At the DD-r2SCAN level, a nearest-neighbor Mg_Zn–V_In pair in InGaZnO₄ (IGZO) (P2/m) (cation-ordered model, 6-fold O-coordinated In site, mean neighbour distance 2.19 Å, spin moment 2 μB at charge -1 and 1 μB at charge -2) (remark: the same atoms are lower as another defect; such values missed their lab check) shows a relaxation energy in charge state -1, from the equilibrium geometry of charge state -2 of 1.18 eV, a Huang-Rhys parameter for charge state -1, from the relaxed geometry of charge state -2 of 37, an effective vibrational energy ħΩ of the charge -1 state along the -1/-2 configuration coordinate of 28 meV, a relaxation energy in charge state -2, from the equilibrium geometry of charge state -1 of 1.30 eV, a Huang-Rhys parameter for charge state -2, from the relaxed geometry of charge state -1 of 35 and an effective vibrational energy ħΩ of the charge -2 state along the -1/-2 configuration coordinate of 33 meV.
At the HSE06 level, Fe_Ge in argutite (germania) (total magnetic moment 3 μB for q = +1 and 2 μB for q = 0) (remark: such values missed their lab check) shows a relaxation energy in charge state +1, from the equilibrium geometry of charge state 0 of 0.63 eV, a Huang-Rhys parameter for charge state +1, from the relaxed geometry of charge state 0 of 9.6, an effective vibrational energy ħΩ of the charge +1 state along the +1/0 configuration coordinate of 50 meV, a relaxation energy in charge state 0, from the equilibrium geometry of charge state +1 of 0.66 eV, a Huang-Rhys parameter for charge state 0, from the relaxed geometry of charge state +1 of 9.8 and an effective vibrational energy ħΩ of the charge 0 state along the +1/0 configuration coordinate of 53 meV.
At the DD-r2SCAN level, Zn on Mg's site in MgO (Fm-3m) (net spin 1 μB at charge +1 and 0 μB at charge 0) (remark: such values missed their lab check) shows a relaxation energy in charge state +1, from the equilibrium geometry of charge state 0 of 0.87 eV, a Huang-Rhys parameter for charge state +1, from the relaxed geometry of charge state 0 of 13, an effective vibrational energy ħΩ of the charge +1 state along the +1/0 configuration coordinate of 54 meV, a relaxation energy in charge state 0, from the equilibrium geometry of charge state +1 of 1.04 eV, a Huang-Rhys parameter for charge state 0, from the relaxed geometry of charge state +1 of 15 and an effective vibrational energy ħΩ of the charge 0 state along the +1/0 configuration coordinate of 61 meV.
At the r2SCAN level, Cr_Ti in anatase titanium dioxide (I4₁/amd) (total magnetic moment 2 μB for q = +2 and 1 μB for q = +1) (remark: the same atoms are lower as another defect; the spin is unsure; from an extrapolated curve; such values missed their lab check) shows a relaxation energy in charge state +2, from the equilibrium geometry of charge state +1 of 0.72 eV and a Huang-Rhys parameter for charge state +2, from the relaxed geometry of charge state +1 of 16.
At the HSE06 level, a nearest-neighbor In_Si–Niᵢ pair in Si (silicon) (total magnetic moment 0 μB for q = +1 and 1 μB for q = 0) (remark: such values missed their lab check) shows a relaxation energy in charge state +1, from the equilibrium geometry of charge state 0 of 0.11 eV, a Huang-Rhys parameter for charge state +1, from the relaxed geometry of charge state 0 of 4.8, an effective vibrational energy ħΩ of the charge +1 state along the +1/0 configuration coordinate of 23 meV, a relaxation energy in charge state 0, from the equilibrium geometry of charge state +1 of 0.11 eV, a Huang-Rhys parameter for charge state 0, from the relaxed geometry of charge state +1 of 4.8 and an effective vibrational energy ħΩ of the charge 0 state along the +1/0 configuration coordinate of 23 meV.
At the r2SCAN level, a nearest-neighbor S_O–V_O pair in m-hafnia (O sites: CN = 3 to Hf, d_avg = 2.08 Å, and CN = 3 to Hf, d_avg = 2.08 Å, M = 0 μB (q = +2), 1 μB (q = +1), metastable at q = +1) (remark: it has rearranged away from the named sites; such values missed their lab check) shows a relaxation energy in charge state +2, from the equilibrium geometry of charge state +1 of 1.12 eV, a Huang-Rhys parameter for charge state +2, from the relaxed geometry of charge state +1 of 44, an effective vibrational energy ħΩ of the charge +2 state along the +2/+1 configuration coordinate of 21 meV, a relaxation energy in charge state +1, from the equilibrium geometry of charge state +2 of 0.87 eV, a Huang-Rhys parameter for charge state +1, from the relaxed geometry of charge state +2 of 34 and an effective vibrational energy ħΩ of the charge +1 state along the +2/+1 configuration coordinate of 19 meV.
According to DD-r2SCAN, S_O in ordered Hf₀.₅Zr₀.₅O₂ (Pc) (O position, neighbour shell 2 Hf + 1 Zr averaging 2.11 Å, spin moment 0 μB at q = +2, 1 μB at q = +1, metastable at q = +1) (remark: a lower electronic state was found; one charge is never the lowest (negative U); such values missed their lab check) has a relaxation energy in charge state +2, from the equilibrium geometry of charge state +1 of 2.68 eV and a relaxation energy in charge state +1, from the equilibrium geometry of charge state +2 of 2.93 eV.
At the HSE06 level, a nearest-neighbor F_O–Hᵢ pair in ZnO (zinc oxide) (total magnetic moment 1 μB for q = +1 and 0 μB for q = 0) (remark: one charge is never the lowest (negative U); the pair isn't bound at some charges; such values missed their lab check) shows a relaxation energy in charge state +1, from the equilibrium geometry of charge state 0 of 1.06 eV and a relaxation energy in charge state 0, from the equilibrium geometry of charge state +1 of 1.20 eV.